Computed values

Within LDA (VASP), the Co Σ5(210) GB with B inserted into cavity 1 is found to have a segregation energy per defect of -2.39 eV and a grain boundary energy per unit area of -1.33 J m-2.
Within r2SCAN (VASP, unrelaxed), S for Si in plane 1 (site 7, with 4 Ti and 3 Si as neighbours) at a contact of amorphous Ti0.50Si0.50 on Si, wide sample 1 is found to have a dopant segregation energy referenced to the bulk of -1.08 eV and a change in electron Schottky barrier height of -0.000773 eV.